First-principles data

Crystal; Symmetry; System; Theory; Remark; Result
Ga₂La; P6/mmm, #191; -; DFT-r2SCAN; -; "density of states within about 0.2 eV of the Fermi level 0.457 states/eV per atom; mean Fermi velocity 5.228 10⁵ m/s"
NbWS3Se; -; sheet; DFT-PBE; -; density of states within about 0.2 eV of the Fermi level 0.440 states/eV per atom
Zr2NbRu3Si3; Amm2; -1% uniaxial strain along [010]; DFT-PBEsol; -; "density of states within about 0.2 eV of the Fermi level 0.596 states/eV per atom; energy relative to the unstrained cell 1.150 meV/atom; uniaxial stress, positive in tension -2.536 GPa"
Cd4SnSeTe4; P4mm; -; rev-vdW-DF2; doubtful: the cell's symmetry or starting geometry may have kept it from a lower structure; density of states within about 0.2 eV of the Fermi level 0.587 states/eV per atom
SnSiGe₂; R3m, #160; -; revTPSS; -; density of states within about 0.2 eV of the Fermi level 0.049 states/eV per atom
Nb₂Mo₂HfN₅; I4mm, #107; -; DFT-PBEsol; doubtful; density of states within about 0.2 eV of the Fermi level 0.408 states/eV per atom
HfZrC₂; R3̄m, #166; -; DFT-PBEsol; -; "density of states within about 0.2 eV of the Fermi level 0.149 states/eV per atom; mean Fermi velocity 5.810 10⁵ m/s"
Mn₂La₂I; P6̄m2, #187; under +4.5% shear between [11̄00] and [0001]; DFT (LDA); doubtful: the cells may differ in a second way, such as a distortion that only some of them made, so their differences needn't come from the stated change; "density of states within about 0.2 eV of the Fermi level 0.644 states/eV per atom; energy relative to the unstrained cell -13.43 meV/atom; shear stress 1.491 GPa"
HfMoSi2; Pmm2; -; DFT (LDA); -; "density of states within about 0.2 eV of the Fermi level 0.430 states/eV per atom; mean Fermi velocity 5.664 10⁵ m/s; shear modulus (Hill average) 75.57 GPa; Young's modulus (Hill average) 198.2 GPa; Poisson's ratio (Hill average) 0.311; longitudinal speed of sound in a polycrystal 5.582 km/s"
rock-salt AlP; Fm3̄m, #225; -; optB88-vdW; -; "density of states within about 0.2 eV of the Fermi level 0.345 states/eV per atom; mean Fermi velocity 6.223 10⁵ m/s; shear modulus (Hill average) 51.06 GPa; Young's modulus (Hill average) 130.2 GPa; elastic constant C11 175.8 GPa; elastic constant C12 57.19 GPa"
Sn₂CdAu; P3̄m1, #164; ε_biax = +1.5% in the (101̄0) plane; DFT-PBEsol; -; "density of states within about 0.2 eV of the Fermi level 0.372 states/eV per atom; energy relative to the unstrained cell 2.283 meV/atom; mean in-plane stress, positive in tension 1.095 GPa"
Zr₂CN; R3̄m, #166; ε_biax = +1% in the (0001) plane; LAK; -; "density of states within about 0.2 eV of the Fermi level 0.238 states/eV per atom; mean Fermi velocity 8.552 10⁵ m/s"